Simulation summary

Formula; Space group; Case; Functional; Result
Al2Zr5O13; P2/m; -; r2SCANh; ΔEf -3.4 eV per atom
AsCdSb3Zn; #76; temperature: 600, bands: hse06, carriers: electrons, doping: 19; phonons at Γ and the response to a field (r2SCAN); "static dielectric constant εs (AMSET input) 14.1; effective phonon energy for polar optical scattering 16 meV"